Computed values

1. baddeleyite (ZrO2), zirconium interstitial, charge +1, spin 1/2, about C1 symmetry, nucleus: Zr with 7 O at 2.05 to 2.28 Å, 5.32 Å from the atom with the most spin: PBEsol on HSE06 geometries (remark: not checked against measurements) ⁹¹Zr quadrupole coupling constant CQ -26.9 MHz